Computed values

We ran rVV10 on Ga1 In1 Se2 in P3m1 (at 2 GPa) and found that its lowest optical phonon frequency at Γ (imaginary shown as negative) is 25.86 cm^-1.

When Al1 Ca1 Mg1 in P4/nmm (at 2 GPa) is calculated with DFT (PBEsol), the lowest optical phonon frequency at Γ (imaginary shown as negative) is 118.9 cm^-1.

When Y4ZrNbZn6 in C2/m is calculated with r2SCAN meta-GGA, the lowest optical phonon frequency at Γ (imaginary shown as negative) is 56.91 cm^-1.

We ran HSE06 hybrid DFT on Hf1 Si2 Ta2 Zr1 in I4mm and found that its lowest optical phonon frequency at Γ (imaginary shown as negative) is 112.7 cm^-1.

We ran r2SCAN meta-GGA on Ag1 Ni1 Ti2 in P4mm and found that its lowest optical phonon frequency at Γ (imaginary shown as negative) is 137.8 cm^-1.

When Ge1 Mg1 Zn1 in F4̄3m is calculated with AM05, the lowest optical phonon frequency at Γ (imaginary shown as negative) is 172.2 cm^-1.

When MgAg2SiTe4 in I-42m is calculated with r2SCAN meta-GGA, the lowest optical phonon frequency at Γ (imaginary shown as negative) is 34.41 cm^-1.

When Be1 S5 Zn4 in I4̄m2 is calculated with PET-OMAD-S+D3(BJ) (machine-learned potential), the lowest optical phonon frequency at Γ (imaginary shown as negative) is 71.29 cm^-1.

We ran HSE06 hybrid DFT on Mn1 Ti3 in Immm (at 6 GPa) and found that its lowest optical phonon frequency at Γ (imaginary shown as negative) is 95.09 cm^-1.

When Au3 F2 S1 in Immm (+2.4% uniaxial strain along [100], other dimensions held) is calculated with rVV10, the lowest optical phonon frequency at Γ (imaginary shown as negative) is -116.0 cm^-1.

When LiCu6Ge in P-6m2 is calculated with DFT (PBEsol), the lowest optical phonon frequency at Γ (imaginary shown as negative) is 101.7 cm^-1, the ρ_ph(300 K) in the ab plane is 10.34 micro-ohm cm, the phonon-limited electrical resistivity ρ_c at 300 K is 6.229 micro-ohm cm, the λ_ep is 0.292 and the electron mean free path at 300 K is 14.30 nm.

We ran r²SCAN+rVV10 on Cl1 F3 Pt2 Te2 in P1 and found that its lowest optical phonon frequency at Γ (imaginary shown as negative) is 62.66 cm^-1.

When Ba1 Cd5 in P6/mmm is calculated with HSE06 hybrid DFT, the lowest optical phonon frequency at Γ (imaginary shown as negative) is 44.15 cm^-1.

When Hf1 Nb2 O10 W1 in P4mm is calculated with HSE06 hybrid DFT, the lowest optical phonon frequency at Γ (imaginary shown as negative) is 50.98 cm^-1.

When Be3 Hg1 S3 Se1 in R3m (+1% uniaxial strain along [11-20]) is calculated with r2SCAN meta-GGA, the lowest optical phonon frequency at Γ (imaginary shown as negative) is 35.88 cm^-1, the orientationally averaged electronic relative permittivity ε_r,∞ is 5.918 and the n_∞ (orientational average) is 2.433.

We ran HSE06 hybrid DFT on Au1 Ni2 Sn2 in P3m1 and found that its lowest optical phonon frequency at Γ (imaginary shown as negative) is 66.52 cm^-1.